monoclinic ZrO₂, Al–Al complex (Al(Zr)–Al(Zr)), charge -1, spin 1/2, about C1 symmetry, nucleus: Zr with 7 O at 2.03 to 2.33 Å, 2.22 Å from the atom with the most spin by r²SCAN on HSE06 geometries (remark: this charge is never the stable one; the isotropic part lacks core polarization; in a test radical the isotropic part was over 25% off the all-electron value) → axial ⁹¹Zr hyperfine coupling b (A∥ = a + 2b) -1.52 MHz